the FeNi5 (131) surface in Cmmm, No. 65 (FeNi5-terminated, with FeNi5 beneath) was studied in r2SCAN, where its local magnetic moment of the topmost Ni atoms equals 0.83 Bohr magnetons and its local magnetic moment of the topmost Fe atoms equals 3.23 Bohr magnetons. The point defect Mg_{Bi} in orthorhombic bismuth trisulfide (site 4c at 0.34 0.25 0.97, in the growth that favours it most) was studied in r2SCAN+rVV10 with HSE06 band edges, where its defect formation energy at mid-gap equals 0.87 eV. Within r2SCAN, the (100) surface of SrMg4Ge2 in P42/mnm (ending in Sr over Mg) is found to have a workfunction of 2.98 eV. Within r2SCAN with HSE06 band edges, Tb on Mg's site in orthorhombic MgGeN2 in Pna21 (in the growth that favours it most) is found to have a formation energy at the VBM for charge state +1 of -0.82 eV, a formation energy at the VBM for charge state 0 of 3.27 eV and a formation energy at the VBM for charge state -1 of 8.11 eV.